Calculated properties

When triclinic Ca$_7$Cr$_4$O$_{24}$P$_2$ [P1, #1] is calculated with r²SCAN+U, the net magnetic moment is 0.00 μB/atom. When Ti6Os5Cd [P4/mmm] is calculated with DFT-r2SCAN, the phonon-limited resistivity at 300 K is 27.7 μΩ cm. We ran DFT-r2SCAN on a monoclinic TaSm$_4$N$_5$(101) slab [C2/m, #12] and found that its surface energy is 1.09 J/m2. When AgScO2 [P2/c] (wavelength: 193) is calculated with DFT-HSE06, the refractive index at 193 nm on HSE06's bands is 2.23 and the birefringence at 193 nm on HSE06's bands is 0.237. When pyrite-type SnN$_2$ is calculated with DFT-r2SCAN, the volume is 11.0 Å³/atom. We ran r²SCAN+U on orthorhombic Al$_2$Ni$_2$AgCs$_5$O$_{10}$ [Fmm2, #42] and found that its calculated least direct gap is 1.84 eV. We ran Boltzmann equation in PET-MAD, on a structure that the potential relaxed and DFT didn't on LiCdGa3As4 [P-43m] (temperature: 300) and found that its share of the lattice thermal conductivity that is tunnelling between modes at 300 K by the Boltzmann equation in a learned potential is 1.16 %, its share of the heat-carrying phonons' scattering that is by four-phonon collisions at 300 K by the Boltzmann equation in a learned potential is 11.1 %, its free path beyond which half of the heat is carried at 300 K by the Boltzmann equation in a learned potential is 125.3 nm, its lattice thermal conductivity along a at 300 K by the Boltzmann equation in a learned potential is 11.06 W/(m K), its lattice thermal conductivity along b at 300 K by the Boltzmann equation in a learned potential is 11.06 W/(m K) and its lattice thermal conductivity along c at 300 K by the Boltzmann equation in a learned potential is 11.06 W/(m K). When LiCaTa2O4F [P-6c2] is calculated with DFT-r2SCAN, the density is 7.68 g/cm³, the energy above competing phases is 110 meV/atom and the cohesive energy is 6.43 eV/atom. We ran DFT-PBEsol on HfTiMoC3 [R-3m] and found that its density is 9.31 g/cm³, its energy above competing phases is 90 meV/atom and its states at Fermi level is 0.25 per eV per atom. When tetragonal MoNb$_2$ [I4/mmm, #139] (spin-orbit: if heavy) is calculated with isotropic Eliashberg theory in r²SCAN, the superconducting temperature by isotropic Eliashberg theory is 2.4 K. When NaTi2SbO6 [R3] is calculated with DFT-r2SCAN, the volume is 11.8 Å³/atom. When orthorhombic MoFe$_2$O$_6$ [Pbcn, #60] is calculated with r²SCAN+U (remark: without LO-TO splitting), the highest zone-center phonon frequency is 812 cm-1.